Simulation summary

MACE-MPA-0 (machine-learned potential) gives monoclinic Al4CdSbAs3Se (space group Pm) a mixing energy relative to CdAl4As4Se and CdAl4Sb4Se in the R3m structure of 10.33 meV atom⁻¹.